First-principles data

Experimentally, Te1 Zn1 (F-43m) has a density of 5.636 g/cm³ (300 K). With DFT-PBEsol, we obtain for Te1 Zn1 (space group P6₃mc, no. 186) a cell length a of 4.286 angstrom, a c-axis lattice parameter of 14.05 angstrom, a theoretical density of 5.734 g cm⁻³, a nearest-neighbor distance averaged over all atoms of 2.625 angstrom and a minimum interatomic distance of 2.623 angstrom.